DFT results

At the LAK on r2SCAN geometries level, an In atom (bonded to 6 O; 3.58 Å from the defect) at an O vacancy holding one H (charge -1; as H on metal; the missing O was bonded to 1 In, 1 Ga and 1 Zn; nearest metals Zn at 1.6 Å, In at 2.0 Å, Ga at 2.5 Å, Zn at 3.1 Å and Zn at 3.5 Å) in amorphous InGaZnO4 quenched at 270 K/ps (remark: such values missed their lab check, which had only other elements; a learned potential made the glass; it may ionize in a larger cell; metals trap two of the electrons, and in HSE06 such forms are almost never as stable as charge +1; includes a lasting rearrangement of the glass) shows a quadrupole coupling C_Q of ¹¹⁵In of 310 MHz.

At the r2SCAN+rVV10 level, the reaction Ru(EtCp)2 → C14H17Ru* + H* (by C-H scission; Ru(EtCp)2 = bis(ethylcyclopentadienyl)ruthenium) at a full inhibitor layer of butanethiol (bound by BuSH → C4H9S* + ½ H2; 5.9 per nm²), less one molecule per cell, on bare Mo(110) (1.54 nm² cell) (remark: an unconfirmed saddle; the inhibitors move aside, over an unknown barrier) shows a reacting C-H distance at the transition state of 1.60 Å, a reacting H-Mo distance at the transition state of 2.12 Å and a reacting C-Mo distance at the transition state of 2.51 Å.

According to r2SCAN+rVV10, a free-standing (100) film of 5 cation layers cut from θ (C2/m) Al2O3 (indexed on a 11.8 × 2.9 × 5.6 Å cell, bare) (remark: not checked against measurements) has an effective coordination number in cation layer 1 (counted from the face with the higher vacuum level) of 4.2, an effective coordination number in cation layer 2 (counted from the face with the higher vacuum level) of 4.8, an effective coordination number in cation layer 3 (counted from the face with the higher vacuum level) of 4.9, an effective coordination number in cation layer 4 (counted from the face with the higher vacuum level) of 4.9 and an effective coordination number in cation layer 5 (counted from the face with the higher vacuum level) of 4.5.

According to rev-vdW-DF2//r2SCAN+rVV10, the reaction Ge2H6(g) → Ge2H5* + H* (dissociative adsorption) at two neighbouring rebonded atoms at a step's foot (bare Si and bare Si) on clean Si(001)-(2×1) with rebonded SB steps (4.73 nm² slab cell) (remark: r2SCAN+rVV10 missed its lab check on barriers; other bonds change too; the steps were kept buckled, though a level form with spins is lower in some methods) has an activation barrier (from the adsorbed state) of 0.15 eV.

At the B2GP-PLYP-D3(BJ)//ωB97X-D3(BJ) level, the gas-phase dissociation CF2BrCF2Br → CF2BrCF2 + Br (parent molecule: 1,2-dibromotetrafluoroethane) (remark: not checked against measurements) shows a bond dissociation energy at 0 K of 2.75 eV.

According to optB88-vdW on rev-vdW-DF2 geometries, an ordered monolayer of the thiol C8H18S (R-SH → RS* + ½ H2, R = octyl) on unmodified ruthenium (0001) (4.54 molecules/nm², 2 per cell) (remark: this kind of calculation missed its lab check; such changes were mostly too negative; noisy by about 0.05 eV) has a change in work function on coating of -1.59 eV.

At the r2SCAN with HSE06 band edges level, a C_Al center in ordered In0.125Al0.875N (space group Cm, no. 8) (ordered alloy, Wyckoff 4b, NN: 4 N, d_avg = 1.89 Å, Δμ_i = 0 vs. pure elements) (remark: not checked against measurements) shows a formation energy with Fermi level in mid gap of 6.43 eV and a most stable charge with Fermi level in mid gap of 1 e.

At the ωB97M-V/SMD//B3LYP-D4 level, the second intermediate in the aqueous cleavage of the Si-O bond of Si(OH)3-OSn(OH)3 (a cluster model of a silicate of Sn) by H3PO4 (3 further explicit waters, etchant at 1 mol/L, associative path; at this point: adduct) shows a Si-O Wiberg bond order (bond to the leaving group) of 0.72, an intrinsic atomic orbital charge on the central Si of 1.86 e and an intrinsic atomic orbital charge on the leaving O of -1.02 e.

According to DFT (r2SCAN), an extra Ga atom in amorphous Ta2N (relaxed from the largest voids, mean over sites) (remark: this method missed its lab check; a learned potential made the glass; other atoms move most in some hops; single hops understate the barrier to diffusion) has a barrier of the easiest single hop of 2.48 eV and a solution energy at the easiest hop's saddle (against bulk Ga) of 2.25 eV.

At the rev-vdW-DF2 level, CH2C(CH)C(CH2)CH2 on the Ru/Si-terminated CsCl-type RuSi(110) surface (remark: this method missed its lab check) shows a formation energy (against CH4(g) and H2(g)) of 6.52 eV.

At the r2SCAN+rVV10 level, wurtzite GaN with Ca on 16.7% of the cation sites and Ti on 16.7% of the cation sites ((0001) film at +2% biaxial strain, one quasi-random Ga32Ca8Ti8N48 cell) (remark: not checked against measurements) shows a longitudinal sound speed along c at open circuit of 6.85 km/s.

At the optB88-vdW//rev-vdW-DF2 level, the reaction Co(acac)3(g) + 9/2 SiH2I2(g) → CoSi2(s) + 5/2 SiI2(g) + 9/2 C2H2(g) + 6 CO(g) + 21/2 H2(g) + 4 I(g) (acac: acetylacetonate) (remark: this method missed its lab check, putting depositions too far uphill) shows an electronic reaction energy of 29.09 eV, a reaction free energy with each gas at 1 bar (200 °C) of 12.26 eV, a reaction free energy with each gas at 1 bar (300 °C) of 9.24 eV and a reaction free energy with each gas at 1 bar (400 °C) of 6.21 eV.

At the scalar-relativistic PBE0 level, a single gas-phase pair of neutral Rb and Ir atoms (lowest state found, referenced to the free atoms) (remark: not checked against measurements) shows an interaction energy (0.8 Å apart) of 607.8 eV, an interaction energy (0.9 Å apart) of 371.4 eV and an interaction energy (1 Å apart) of 228.5 eV.

According to r2SCAN on r2SCAN+rVV10 geometries, an unsupported ultrathin film of rutile-phase TiO2 (P42/mnm) consisting of 6 cation planes parallel to (100) (bare slab, in-plane cell relaxed, areas from the unrelaxed cell) (remark: not checked against measurements) has a surface energy (mean of both faces) of 0.89 J/m² and a magnitude of the difference between its faces' vacuum levels of 0.01 eV.

According to ωB97X-D3(BJ), gaseous FeI3⁺ (quintet, rearranged, cation of: iron triiodide) has a harmonic wavenumber (mode 1 of 6 in ascending order) of 17 cm-1, a harmonic wavenumber (mode 2 of 6 in ascending order) of 26 cm-1, a harmonic wavenumber (mode 3 of 6 in ascending order) of 110 cm-1, a harmonic wavenumber (mode 4 of 6 in ascending order) of 112 cm-1, a harmonic wavenumber (mode 5 of 6 in ascending order) of 240 cm-1 and a harmonic wavenumber (mode 6 of 6 in ascending order) of 351 cm-1.

According to HSE06-D3(BJ)//r2SCAN+rVV10, the etch step (*O)3Si(OH) + HF(g) + HF(g) → (*O)2SiF(OH) + *OH + HF(g) (HF breaking the Si-O back bond, with a second HF as the proton's relay) on amorphous SiO2 slab with an areal density of 4.1 OH per nm² (initial d(Si–O) = 1.60, 1.63, 1.64, 1.64 Å at one Si site, 1.45 nm² supercell) (remark: not checked against measurements; a better way to the gas may need less; one patch of a glass that a learned potential made; one site of one small amorphous model; the surface is metastable, as it has a lower form) has a desorption energy of the gaseous product of 0.22 eV.